When Zr2CdN (Cmcm) (on the lattice of Zr2ZnN) is calculated with r2SCAN meta-GGA, the Debye temperature from elastic constants is 474.1 K.